DFT results

EAM (force field) predicts that ZrCuPb2 (P4/nmm) (+2.4% biaxial strain in the (001) plane) (remark: doubtful: it relaxed to a cell whose proportions differ from the given one's by over 8%) has a ΔE vs. the undeformed cell of 5.745 meV/atom and an average in-plane stress (tensile positive) of 1.533 GPa.